Compound, Symmetry, Case, Method, Remark, Result
Nb4Ag3 intermetallic, P6/mmm, -, r²SCAN, -, formation enthalpy 0.32 eV per atom
hafnium titanium sulfide HfTiS4, Imma, -, mBJ, -, calculated band gap 0.59 eV
MoRuAl4, Cmmm, -, GGA-PBEsol, -, N(E) within ~0.2 eV of EF 0.910 states/eV per atom
sodium nickel tin oxide Na2NiSnO4, P2/m, -, HSE, -, calculated largest spacing between adjacent energy levels near the Fermi level 3.228 eV; calculated energy of the lowest unoccupied state relative to the highest occupied state 3.228 eV; max. atomic spin moment ms 1.708 μB
Pt2Cu3Al2 intermetallic, R3m, "neutral vacancy on the copper sublattice (next to 6 Al and 6 Cu), 28-atom host supercell, chemical potentials taken from the elemental phases", SevenNet-0 (machine-learned potential), -, ΔEf 0.71 eV
ZrTi2In5, I4/mmm, -, DFT-LDA, -, N(E) within ~0.2 eV of EF 0.556 states/eV per atom
Y8ZnAl2 intermetallic, P-1, "strontium on the yttrium site (next to 2 Al, 10 Y and 1 Zn), substituted fraction x = 1/24", r²SCAN+SOC, -, N(E) within ~0.4 eV of EF 0.960 states/eV per atom
Ti3ZnCN, P-3m1, "selenium on the carbon site, substituted fraction x = 1/8", r²SCAN, -, N(E) within ~0.4 eV of EF 0.429 states/eV per atom
Fe3Ge2, R-3m, -, GGA-PBEsol, -, lattice parameter along the a axis 4.939 Å; unit-cell edge length c 18.38 Å; mass per unit volume 8.028 g/cm³; average nearest-neighbor distance 2.436 Å; shortest nearest-neighbor distance 2.423 Å
Ti3Co2IrRh3Al3, Imm2, -, r²SCAN, -, N(E) within ~0.4 eV of EF 0.456 states/eV per atom; polycrystalline shear modulus in the Voigt-Reuss-Hill approximation 99.78 GPa; polycrystalline Young's modulus (Hill) 259.1 GPa; mixing enthalpy with respect to I-4m2 TiIrRhAl and I-4m2 TiCoRhAl 49.59 meV per atom; Hill-averaged Poisson ratio 0.299; longitudinal wave velocity of the polycrystalline aggregate 6.330 km/s
Nb2VMo5 intermetallic, I4/mmm, -, TASK, -, N(E) within ~0.4 eV of EF 0.550 states/eV per atom
lapieite (CuNiSbS3), -, "(010) facet, 7.4 Å thick film", GGA-PBEsol, -, calculated band gap 0.00 eV
strontium copper fluoride SrCuF4, I4/mcm, -, HSE, doubtful, calculated largest spacing between adjacent energy levels near the Fermi level 5.275 eV
BaMg2PtAu, I4mm, -, GGA-PBEsol, -, elastic constant C33 93.18 GPa; elastic constant C44 22.78 GPa; Hill-averaged Poisson ratio 0.344; longitudinal wave velocity of the polycrystalline aggregate 3.276 km/s; polycrystalline transverse sound velocity 1.597 km/s; Debye temperature from elastic constants 187.1 K
strontium aluminum bismuth oxide Sr2AlBiO6, P21/c, "neutral vacancy on the bismuth sublattice, 40-atom host supercell", N12, doubtful, calculated largest spacing between adjacent energy levels near the Fermi level 0.540 eV
CaLaPTe, R3m, "(11-20) facet, 6.5 Å thick film", r²SCAN, -, electron affinity 2.92 eV